Calculated properties

Within rev-vdW-DF2, the band of the rock of SiH3 bonded to O (2 modes per cell) at the reacting site after the step O-H* + SiH3(NiPr2) → O-SiH3* + HNiPr2 on a-SiO2 surface at a coverage of 4.1 OH/nm² (1.5 nm² surface cell) (remark: not checked against measurements; one small patch, and a learned potential made the glass; the product may have lower forms; less sure, as it couples to atoms that were held) is found to have an out-of-plane IR intensity per cell of 79 km/mol.